Calculated properties

Q: What does r2SCAN+rVV10 give for CdPdCl$_4$ (P2$_1$/c, #14)?
A: The hole density of states mass is 5.1 m_e, the effective density of valence states at 300 K is 2.9e+20 per cm³ and the distance to the next valence band is 0.00 eV.

Task: estimate the r2SCAN+rVV10 result for C$_{18}$H$_{12}$Br$_2$ (P2$_1$/c, #14).
Answer: nearest neighbours (C–H) 1.08 Å, nearest neighbours (C–C) 1.37 Å and nearest neighbours (C–Br) 1.90 Å

Task: estimate the r2SCAN+U result for K$_2$BaNpF$_8$ (I$\bar{4}$m2, #119).
Answer: magnetisation 0.17 T

Q: What does DFT-r2SCAN give for BaMg$_5$Ag$_2$ (Immm, #71)?
A: The interband ε2 (0.5 eV) is 100, the interband ε2 (0.75 eV) is 55, the interband ε2 (1 eV) is 33, the interband ε2 (1.25 eV) is 21, the interband ε2 (1.5 eV) is 16 and the interband ε2 (2 eV) is 10.

Q: What does r2SCAN shifted to the HSE06 gap give for ZnMnCr4S8 (F-43m)?
A: The direct absorption at 589 nm is 0.58 per μm and the efficiency of an ideal solar cell 0.5 μm thick by direct absorption is 16.6 %.

Q: What does DFT-r2SCAN give for Y$_6$Ga$_2$Bi (Immm, #71)?
A: The nearest neighbours (Ga–Ga) is 2.56 Å, the nearest neighbours (Y–Ga) is 2.91 Å and the nearest neighbours (Y–Bi) is 3.23 Å.

Task: estimate the r2SCAN+rVV10 result for TlAuI$_2$Br$_6$ (P$\bar{1}$, #2).
Answer: mean Bader basin volume (Tl) 32.2 Å³, mean Bader basin volume (Au) 23.7 Å³, mean Bader basin volume (I) 42.1 Å³ and mean Bader basin volume (Br) 35.0 Å³

Task: estimate the DFT-r2SCAN result for Mg$_3$Ni$_2$Sn$_3$ (Cmcm, #63).
Answer: interband ε2 (3 eV) 17 and interband ε2 (5 eV) 6.7

Task: estimate the DFT-r2SCAN result for Hf (Cmcm, #63).
Answer: states at the Fermi level 0.94 per eV per atom

Q: What does DFT-r2SCAN give for YNiGa (Pnma, #62)?
A: The mean Bader charge (Y) is 1.62 e, the mean Bader charge (Ni) is -1.01 e and the mean Bader charge (Ga) is -0.61 e.

Q: What does DFT-r2SCAN give for NbFe$_3$ (R$\bar{3}$m, #166)?
A: The magnetisation is 1.34 T and the spin polarisation at Fermi level is -7 %.

Q: What does DFT-r2SCAN give for MgAgIn (I4mm, #107)?
A: The interband ε2 (3 eV) is 9.6 and the interband ε2 (5 eV) is 1.5.

Q: What does r2SCAN+rVV10 give for La$_4$Ni$_3$Sb$_8$ (P$\bar{4}$m2, #115)?
A: The states at the Fermi level per eV per atom of its element (La 5d) is 0.51, the states at the Fermi level per eV per atom of its element (La 4f) is 0.10, the states at the Fermi level per eV per atom of its element (Ni 3d) is 0.93, the states at the Fermi level per eV per atom of its element (Sb 5s) is 0.027 and the states at the Fermi level per eV per atom of its element (Sb 5p) is 0.42.

Task: estimate the DFT-r2SCAN result for Mo$_2$Co$_3$Rh$_3$ (P$\bar{6}$m2, #187).
Answer: largest spin moment within a sphere 1.70 μB

Q: What does DFT-HSE06 give for RhS2 (Pnma)?
A: The calculated least direct gap is 1.36 eV and the calculated band gap with spin-orbit coupling is 0.98 eV.

Task: estimate the DFT-r2SCAN result for Ce$_9$Ni$_{26}$P$_{12}$ (P$\bar{6}$m2, #187).
Answer: states at the Fermi level per eV per atom of its element (Ce 5d) 0.52, states at the Fermi level per eV per atom of its element (Ce 4f) 1.47, states at the Fermi level per eV per atom of its element (Ni 3d) 0.57 and states at the Fermi level per eV per atom of its element (P 3p) 0.30